Calculations on rhenium hopping between interstitial positions in AlCTa2 (#194) with DFT (r2SCAN) yield a magnetic moment of Re (in the lowest state) of 0 μB, a relaxation volume (in the lowest state) of 13.7 Å³, a shortest Re-Al distance (in the lowest state) of 2.36 Å and a shortest Re-Ta distance (in the lowest state) of 2.65 Å.